When the Pd vacancy on Si-terminated MnP-type PdSi(001) (ideal cut, lowest-energy termination) is calculated with r2SCAN + transition-state theory with r2SCAN vibrations (remark: this method missed its lab check on pure metals' adatoms; its lowest form is Si vacancy plus Pd vacancy plus Si adatom; a lower path may exist; a lower form of the defect may exist; may depend on the cell's size; this ideal face wouldn't be stable in equilibrium), the log10[D_d (cm²/s)] along [010] at T = 300 °C is -17.3.

We ran r2SCAN meta-GGA on a Ga atom (bonded to 4 O; 3.80 Å from the defect) at an O vacancy (charge 0; the missing O was bonded to 3 In and 1 Ga; nearest metals In at 1.5 Å, In at 2.1 Å, Ga at 2.5 Å, In at 2.8 Å and Ga at 3.5 Å) in InGaZnO₄ with an amorphous structure (remark: such values missed their lab check; a learned potential made the glass) and found that its ⁷¹Ga C_Q is 10.3 MHz and its EFG tensor asymmetry is 0.53.

We ran r2SCAN-D4/SMD//B3LYP-D4 on the aqueous cleavage of the Hf-O bond of Hf(OH)3-OTi(OH)3 (a cluster model of doped or mixed HfO2) by HF2⁻ (3 further explicit waters, etchant at 1 mol/L, a path on which the metal first binds the new group) (remark: this method missed its lab check; the vibrations don't confirm a saddle; includes the metal's uptake of water; the metal may hold too few waters; forms with a further bridge, which can be much lower, were left out) and found that its activation free energy from the separated reactants to the first transition state (Hf–F bond formation) at 25 °C is -26.4 kJ mol⁻¹.

We ran r2SCAN+rVV10 on AlMe2(OiPr) adsorbed on Ir(111), with a quarter layer of O in fcc hollows (2×2) (coverage 0.98 per nm², intact) (remark: at best metastable, as a reacted form is lower in r2SCAN+rVV10) and found that its shortest O-Ir bond length between adsorbate and surface is 2.13 Å, its shortest Al-O bond length between adsorbate and surface is 1.86 Å, its maximum adsorption-induced Al–O bond length change is 0.174 Å, its maximum adsorption-induced C–O bond length change is 0.050 Å and its maximum adsorption-induced Al–C bond length change is 0.022 Å.

When the gas-phase reaction Rh(hfac)(C2H4)2 + NH3 → Rh(NH2)(C2H4)2 + Hhfac (hfac: hexafluoroacetylacetonato) is calculated with CCSD(T)//PBE0-D3(BJ) (remark: not checked against measurements), the 298 K reaction enthalpy is 193.6 kJ mol⁻¹.

When an O atom (bonded to 2 In and 1 Ga; 2.66 Å from the defect) at interstitial H (charge -1; as a hydroxyl; nearest metals Zn at 2.4 Å, In at 2.5 Å, In at 2.5 Å, In at 2.6 Å and In at 2.9 Å) in amorphous In-Ga-Zn oxide (In:Ga:Zn = 2:3:1) is calculated with r2SCAN meta-GGA (remark: not checked against measurements; a learned potential made the glass; metals trap two of the electrons, and in HSE06 such forms are almost never as stable as charge +1; includes a lasting rearrangement of the glass; without the cell's charged background, about 0.2 eV higher per unit of positive charge; with the core hole its sign may differ), the O 1s binding energy shift without final-state effects, relative to the O average in the defect-free film is -0.43 eV and the initial-state chemical shift of the O 1s XPS binding energy from the same atom's defect-free value is -0.37 eV.

When a freestanding (011)-oriented ZrO₂ thin film 8 cation layers thick, cut from the ferroelectric orthorhombic Pca2_1 phase (polar axis c, with 1 × (O added as a peroxide) on each face per 38 Å² cell, faces named by its polarization as cut) is calculated with r2SCAN+rVV10 (remark: not checked against measurements; the film left that phase as it relaxed, and what it became depends on the search), the ⟨d_bond⟩ in cation layer 7 from the P+ face is 2.167 Å and the ⟨d_bond⟩ in cation layer 8 from the P+ face is 2.095 Å.

When gaseous GeCl3(NiPr2) (name: trichloro(diisopropylamino)germane) is calculated with ωB97X-D3(BJ), the zero point energy (ZPE) is 5.487 eV.

When a two-atom system of uncharged Pd and In in free space (head-on impact, CM-frame energies, lowest electronic state obtained) is calculated with scalar-relativistic r2SCAN (remark: not checked against measurements), the distance of closest approach r_0 at E = 1000 eV is 0.708 Å and the distance of closest approach r_0 at E = 3000 eV is 0.512 Å.

When an extra Ir atom in amorphous TaB2 (relaxed from the largest voids, mean over sites) is calculated with r2SCAN meta-GGA (remark: not checked against measurements; a learned potential made the glass), the solution energy with respect to elemental bulk Ir is 0.25 eV.

We ran r2SCAN+rVV10 on polar orthorhombic ZrO₂ (space group 29) with cation-site Mn at 3.12% and compensating O vacancies on 1.56% of the O sublattice (zero external stress, one Zr₃₁MnO₆₃ SQS supercell, one domain, index 1 for the long axis and 3 for the polar axis, pointing along P relative to fluorite) (remark: not checked against measurements) and found that its 33 component of the piezoelectric strain tensor d is -2.2 pm/V, its 31 component of the piezoelectric strain tensor d is -2.1 pm/V, its 32 component of the piezoelectric strain tensor d is -3.4 pm/V, its 15 component of the piezoelectric strain tensor d is -2.8 pm/V, its 24 component of the piezoelectric strain tensor d is 8.6 pm/V and its piezoelectric strain coefficient d33,f of a laterally clamped film, along c is -3.99 pm/V.

We ran transition-state theory on RPBE//r2SCAN+rVV10 on the ligand transfer F* + Hhfac → hfac* + HF, which hands hfac to a top Si atom (originally bonded to 3 O and 1 F) on F-covered α-cristobalite SiO₂(101), 4.9 F per nm² (1.63 nm² surface cell) (remark: r2SCAN+rVV10 missed its lab check on barriers; the products lie above the transition state) and found that its log10(rate/s⁻¹) per free site, from the gas at 1 Torr and 150 °C is -26.3, its log10(rate/s⁻¹) per free site, from the gas at 1 Torr and 250 °C is -21.5 and its log10(rate/s⁻¹) per free site, from the gas at 1 Torr and 350 °C is -18.2.